First-principles data

HSE06 on r2SCAN+rVV10 geometries predicts that wurtzite AlN with Y on 25% of the cation sites, with the dopants confined to every second basal plane (stress-free, Al36Y12N48 cell, lowest unconstrained path found for polarization reversal in 48 formula units) (remark: not checked against measurements) has a switching barrier of 58.3 meV per formula unit. optB88-vdW//rev-vdW-DF2 gives PCH₃ on the (001) face of Al/Cu-terminated η2-CuAl in the b < c < a setting (remark: the same calculation in rev-vdW-DF2 missed its lab check) a formation energy (against CH4(g), PH3(g) and H2(g)) of -0.75 eV. r2SCAN meta-GGA predicts that an O atom (bonded to 4 In; 3.24 Å from the defect) at an O vacancy holding one H (charge -1; as H on metal; the missing O was bonded to 3 In; nearest metals In at 1.9 Å, In at 2.0 Å, In at 2.4 Å, In at 3.0 Å and Ga at 3.5 Å) in amorphous In-Ga-Zn oxide (In:Ga:Zn = 3:2:1) (remark: not checked against measurements; a learned potential made the glass; metals trap two of the electrons, and in HSE06 such forms are almost never as stable as charge +1; without the cell's charged background, about 0.2 eV higher per unit of positive charge; with the core hole its sign may differ) has an initial-state O 1s binding-energy shift (relative to its element's mean in the defect-free film) of -0.08 eV and an initial-state O 1s binding-energy shift (relative to the same atom without the defect) of 0.13 eV. r2SCAN+rVV10 gives the reaction La(tfac)3* → La vacancy + La(tfac)3(g) (tfac = trifluoroacetylacetonate) at a top La atom (originally bonded to 8 Cl) on LaCl3(10-10) (1.96 nm² cell) (remark: not checked against measurements) a desorption energy of the etch product of 4.15 eV. HSE06 on r2SCAN geometries predicts that an O atom (bonded to 4 In at 2.07 to 2.23 Å) in amorphous In₂O₃ (defect-free, quenched sample 6) (remark: such values missed their lab check; a learned potential made the glass) has a quadrupole coupling C_Q of ¹⁷O of -3.27 MHz. HSE06 hybrid DFT gives a H–Nb defect pair (Hᵢ–Nb_{Zr}) in monoclinic ZrO₂ (in its lowest form at each charge) (remark: not checked against measurements) a transition level above valence band (+1/0) of 3.65 eV, a pressure coefficient of the transition level's height above the valence band (+1/0) of -8 meV/GPa and a pressure coefficient of the transition level's depth below the conduction band (+1/0) of 5 meV/GPa. r2SCAN+rVV10 gives Bi on As's site in alpha-As2Te3 [C2/m] (on the 4i site with 3 Te neighbours at a mean 2.67 Å) a distance from the Bi atom to its nearest neighbour, Te (charge 0) of 2.89 Å and a displacement of the Bi atom from the lattice site (charge 0) of 0.34 Å. r2SCAN (VASP) predicts that S_Au at the ISF on the (111) plane in Au [Fm3̄m] (remark: this method missed its lab check; a lower structure may be missing) has a change in the fault energy per 1% of sites (estimated for a dilute random solution) of -7.7 mJ/m². PBEsol ΔSCF on HSE06 geometries gives an N atom (bonded to 4 Ga at 1.88 to 2.03 Å; 2.9 Å from the defect's centre; 3.2 Å into the GaN from the interface at the N face (000-1) of GaN) at interstitial H (charge +1; 5.2 Å into the GaN from the interface at the N face (000-1) of GaN) in a stack of Si₃N₄ on polar-face GaN (remark: atoms' shifts narrowly missed their lab check; one small model of the interface) a core-level N 1s binding-energy shift (relative to the same atom without the defect) of 0.63 eV, an initial-state part of the N 1s shift (relative to the same atom without the defect) of 0.66 eV and a final-state (screening) part of the N 1s shift (relative to the same atom without the defect) of -0.03 eV. PBEsol on HSE06 geometries gives a vacancy–C defect pair (V_{N}–C_{N}) in c-BN (charge +1, spin 1/2, about Cs symmetry, nucleus: B with 3 N at 1.57 Å and 1 C at 1.62 Å, 5.28 Å from the atom with the most spin) an isotropic ¹¹B hyperfine coupling a of 12.3 MHz, an axial ¹¹B hyperfine coupling b (A∥ = a + 2b) of 2.12 MHz, a quadrupole coupling eQVzz/h of ¹¹B of -0.75 MHz and a net spin on the atom (in its Voronoi cell) of 0.019 electrons. rev-vdW-DF2 predicts that O/RuAl(110) adlayer system with atomic O on the mixed Al/Ru termination (1.01 nm² cell) (remark: not checked against measurements; the surface itself rearranges) has a mean formation energy per adsorbate (9.9 per nm², against O2(g)) of -3.13 eV and a mean formation energy per adsorbate (11.8 per nm², against O2(g)) of -3.12 eV. r2SCAN ΔSCF on r2SCAN+rVV10 geometries predicts that a C atom (bonded to 3 H and C; one of 4 alike) of intact adsorbed Ti(OEt)4 on α-cristobalite SiO2(101) with 4.9 single silanols per nm² (coverage 0.61 per nm²) (remark: not checked against measurements) has a core-level C 1s binding-energy shift (relative to C bonded to 3 H and C in gaseous Ti(OEt)4) of -0.36 eV and an initial-state part of the C 1s shift (relative to C bonded to 3 H and C in gaseous Ti(OEt)4) of 0.23 eV. GGA-PBEsol predicts that a vacancy–N defect pair (V_{Ag}–Nᵢ) in Ag [Fm3̄m] (remark: not checked against measurements) has a formation energy relative to that of N's most stable site of 0.75 eV. ωB97X-D3(BJ) gives the transition state of the gas-phase oxidative addition NbHCp2 + NH3 → NbH2(NH2)Cp2 (singlet path) a N-H distance (breaking bond) of 1.41 Å, a N-H Mayer bond order (breaking bond) of 0.23, a Nb-N distance (forming bond) of 2.29 Å, a Nb-N Mayer bond order (forming bond) of 0.63, a Nb-H distance (forming bond) of 1.74 Å and a Nb-H Mayer bond order (forming bond) of 0.60. LAK on r2SCAN geometries predicts that a Zn atom (bonded to 4 O; 3.80 Å from the defect) at an O vacancy holding one H (charge -1; as H on metal; the missing O was bonded to 3 Zn; nearest metals Zn at 1.7 Å, Zn at 1.7 Å, Zn at 2.8 Å, Zn at 3.1 Å and In at 3.1 Å) in amorphous In-Zn oxide (In:Zn = 1:2) (remark: such values missed their lab check; a learned potential made the glass; it may ionize in a larger cell; metals trap two of the electrons, and in HSE06 such forms are almost never as stable as charge +1; includes a lasting rearrangement of the glass) has a quadrupole coupling C_Q of ⁶⁷Zn of -14.8 MHz. PBEsol on HSE06 geometries gives a K atom occupying a Ga lattice site (K_{Ga}) in monoclinic Ga₂O₃ (charge +1, spin 3/2, on the Ga site with 4 O at a mean 1.84 Å, about C1 symmetry, nucleus: Ga with 6 O at 1.88 to 2.11 Å, 5.07 Å from the atom with the most spin) (remark: a lower, rearranged state exists; the isotropic part lacks core polarization) an isotropic ⁶⁹Ga hyperfine coupling a of -25.0 MHz and an axial ⁶⁹Ga hyperfine coupling b (A∥ = a + 2b) of -0.19 MHz.